- freestanding HfO2 membrane with (100) faces and 6 cation layers, derived from the polar oIII polymorph (Pca2_1), c is the polar axis, 1×2 cell, bare, 1 Ta substituting Hf plus 1 N substituting O per 51 Å² cell, in the outermost cation layer: r²SCAN+rVV10 (remark: not checked against measurements) mean change on doping in the bond vectors of cation layer 1, counted from the face near the dopants 0.10 Å, mean change on doping in the bond vectors of cation layer 2, counted from the face near the dopants 0.07 Å, mean change on doping in the bond vectors of cation layer 3, counted from the face near the dopants 0.03 Å, mean change on doping in the bond vectors of cation layer 4, counted from the face near the dopants 0.01 Å, mean change on doping in the bond vectors of cation layer 5, counted from the face near the dopants 0.01 Å, mean change on doping in the bond vectors of cation layer 6, counted from the face near the dopants 0.00 Å